DFT results

[HSE06 hybrid DFT] TiFeP (P-62m), (10-10) surface, 5.1 Å film (remark: doubtful: it includes the strain energy of another functional's geometry): surface energy = 1.5 J m-2
[DFT (PBEsol)] Hf2TiNbN4 (I-4m2), (100) surface, 4.4 Å film: surface energy = 1.5 J m-2
[PET-MAD-S 1.6 (machine-learned potential)] orthorhombic silver indium sulfide, (100) face, film thickness 3.5 Å: surface energy = 0.3 J m-2
[r2SCAN meta-GGA] Ta4Mo (I4/m), (100) surface, 10.9 Å film: surface energy = 3.0 J m-2
[r2SCAN meta-GGA] iron monoaluminide (FeAl) (Imma, #74), (001) face, film thickness 12.3 Å: surface energy = 1.7 J m-2
[HSE06 hybrid DFT] YZnRhGe2 (I-4m2), (100) surface, 6.0 Å film (remark: doubtful: it includes the strain energy of another functional's geometry): surface energy = 1.5 J m-2
[DFT-LDA] AlYCO (R-3m, #166), (11-20) face, film thickness 3.4 Å (remark: doubtful: it includes the strain energy of another functional's geometry): surface energy = 1.7 J m-2
[r2SCAN meta-GGA] In4PSb3 (R3m), (11-20) surface, 11.2 Å film: surface energy = 0.4 J m-2
[HISS] MgBaH4 (Cmcm, #63), (110) face, film thickness 7.9 Å (remark: doubtful: it includes the strain energy of another functional's geometry): surface energy = 0.6 J m-2
[r2SCAN meta-GGA] ZnPtHfMg (F-43m, #216), (110) face, film thickness 9.1 Å: surface energy = 1.5 J m-2
[DFT (PBEsol)] TiCu2 (Cmcm), (010) surface, 6.8 Å film: surface energy = 1.9 J m-2
[TM] KAgSe (P4/nmm), (100) surface, 4.4 Å film (remark: doubtful: it includes the strain energy of another functional's geometry): surface energy = 0.4 J m-2
[r2SCAN meta-GGA] Hf4NbC2N3 (I4mm), (110) surface, 6.8 Å film: surface energy = 1.6 J m-2
[DFT-LDA] In5Sr (P6/mmm, #191), (10-10) face, film thickness 17.9 Å (remark: doubtful: it includes the strain energy of another functional's geometry): surface energy = 0.8 J m-2
[SevenNet-0 (machine-learned potential)] MnMg3O4 (I4/mmm, #139), (100) face, film thickness 4.3 Å (remark: not the ground state): surface energy = 0.8 J m-2
[PET-OMat-S (machine-learned potential)] Rh2DySi2 (I4/mmm, #139), (100) face, film thickness 4.0 Å: surface energy = 1.8 J m-2
[HSE06 hybrid DFT] Lu2Ge2O7 (C2/m), (110) surface, 16.1 Å film: surface energy = 1.0 J m-2
[r2SCAN meta-GGA] Ag4Al5 (P-1), (100) surface, 8.1 Å film: surface energy = 1.0 J m-2
[EAM (force field)] NiPt3Co2 (P-3m1, #164), (0001) face, film thickness 6.4 Å: surface energy = 2.6 J m-2
[DFT (PBEsol)] ordered RbMg0.5Cd0.5F3 (Fm-3m, #225), (110) face, film thickness 11.9 Å: surface energy = 0.8 J m-2
[r2SCAN meta-GGA] Ta2Se3 (P21/m, #11), (010) face, film thickness 6.7 Å: surface energy = 0.8 J m-2
[DFT-LDA] V3C (Cmcm, #63), (110) face, film thickness 8.4 Å (remark: doubtful: it includes the strain energy of another functional's geometry): surface energy = 3.8 J m-2
[r2SCAN+SOC] LaIr2GeSi (I4mm), (100) surface, 4.1 Å film (remark: doubtful: it includes the strain energy of another functional's geometry): surface energy = 1.7 J m-2
[HSE12s] Al3YO6 (C2/c, #15), (001) face, film thickness 10.2 Å (remark: doubtful: it includes the strain energy of another functional's geometry): surface energy = 1.5 J m-2
[PET-MAD-S 1.6 (machine-learned potential)] MgCd3STe3 (P3m1), (11-20) surface, 11.1 Å film: surface energy = 0.2 J m-2
[DFT-LDA] FeNb8 (Fmmm, #69), (010) face, film thickness 9.7 Å (remark: doubtful: it includes the strain energy of another functional's geometry): surface energy = 2.6 J m-2
[PET-MAD-S 1.6 (machine-learned potential)] La8AgCu2 (C2/m), (110) surface, 5.0 Å film (remark: doubtful): surface energy = 0.7 J m-2
[r2SCAN meta-GGA] RuNiLaBaO6 (I-4, #82), (100) face, film thickness 11.1 Å: surface energy = 1.2 J m-2
[r2SCAN meta-GGA] Al4Pd5Mg (P4/mmm, #123), (110) face, film thickness 6.4 Å: surface energy = 1.3 J m-2
[PET-OMat-S (machine-learned potential)] PtRhGe2 (Pmn21, #31), (010) face, film thickness 11.1 Å: surface energy = 1.6 J m-2
[r2SCAN+SOC] InZnY2 (P4/mmm, #123), (110) face, film thickness 12.7 Å: surface energy = 1.1 J m-2
[r2SCAN+SOC] PdTi4 (I4/mmm, #139), (101) face, film thickness 9.1 Å: surface energy = 2.0 J m-2